{"formula": "Al3InN2As2", "sg": "P3m1", "case": "22% unlike-species pairs, P3m1 ordering", "xc": "revPBE+D3(BJ)", "mean density of states in a window of roughly ±0.4 eV centred on EF [states/eV per atom]": 0.094}
{"formula": "CSi5", "sg": "P-3m1", "xc": "GGA-PBEsol", "mean density of states in a window of roughly ±0.4 eV centred on EF [states/eV per atom]": 0.137}
{"formula": "Al2TaCo3", "sg": "Cm", "xc": "WC", "mean density of states in a window of roughly ±0.4 eV centred on EF [states/eV per atom]": 0.991, "spin polarization around the Fermi energy [%]": -8.25, "maximum site-projected spin moment [μB]": 0.384}
{"formula": "V2Nb3Ta2C7", "sg": "R3m", "xc": "DFT-LDA", "mean density of states in a window of roughly ±0.4 eV centred on EF [states/eV per atom]": 0.425}